First-principles data

According to r2SCAN+rVV10, an O atom (in C5H15N2O3Sn; bonded to O and Sn) of the adsorbed product of the step O-SnMe(NMe2)2* + O3 → O-Sn(NMe2)2(OOOMe)* (earlier: SnMe(NMe2)3 binds at O-H and loses NMe2 as HNMe2) on SiO₂(101) (α-cristobalite, single SiOH: 4.9 nm⁻²) (adsorption density 0.61 nm⁻²) (remark: the product may have lower forms) has a d_O-O of 1.44 angstrom, an interatomic distance between bonded O and Sn atoms of 2.03 angstrom and a height h above the top non-H atom of the adsorbate-free slab of 2.8 angstrom.